Simulation summary

Within r²SCAN ΔSCF on r²SCAN+rVV10 geometries, a surface Al atom (bonded to F and 3 O; 1.6 Å below the adsorbate-free surface's top heavy atom) beside intact adsorbed ClF3 on F-terminated amorphous Al<sub>2</sub>O<sub>3</sub> (7.2 F nm⁻²) (adsorbate coverage of 0.90 per nm²) (remark: its lab check passed, but had no case like this; one small patch, and a learned potential made the glass; the surface is metastable, as it has a lower form; partly dissociated, with a bond stretched by over 18%; its calibration, in a metal, may not carry over; a bond of the surface opens) is found to have a core-level Al 2p3/2 binding energy (from the vacuum level of the adsorbate-free surface, calibrated to one measured line) of 81.07 eV.